{"formula": "Pt2CdBi", "sg": "P-6m2, No. 187", "xc": "r2SCAN", "atomic volume [Å³/atom]": 21}
{"formula": "CdTl2Sb", "sg": "P4/nmm, No. 129", "xc": "r2SCAN", "calculated bandgap energy [eV]": 0.0}
{"formula": "SrSc3P3", "sg": "Pmma, No. 51", "xc": "r2SCAN", "calculated bandgap energy [eV]": 0.0}
{"formula": "Tl3PO4", "sg": "P-3", "xc": "r²SCAN+rVV10", "atomic volume [Å³/atom]": 19}
{"formula": "Pb3HfSiSe7", "sg": "P63", "case": "temperature: 300", "xc": "Boltzmann equation in r²SCAN", "average phonon linewidth-to-frequency ratio at 300 K from the Boltzmann transport equation with r2SCAN [%]": 8.9}
{"formula": "Ni5PdGaTe2", "sg": "I4mm", "xc": "r2SCAN", "enthalpy of formation [eV/atom]": -0.2}
{"formula": "CdGeO3 ilmenite", "sg": "R-3", "xc": "a calculation of effective masses (r²SCAN on HSE06's structure, without spin-orbit coupling)", "avg. m_h* [m_e]": 3.03, "electron density-of-states effective mass [m_e]": 0.23, "electron effective mass in the lightest direction [m_e]": 0.22, "effective electron mass m_n* in the direction of largest mass [m_e]": 0.24, "energy separation to the next conduction band at the CBM [eV]": 4.32, "hole density-of-states effective mass [m_e]": 11.10}
{"formula": "Ca2AuPb", "sg": "P4/mmm, No. 123", "xc": "r2SCAN", "atomic volume [Å³/atom]": 26}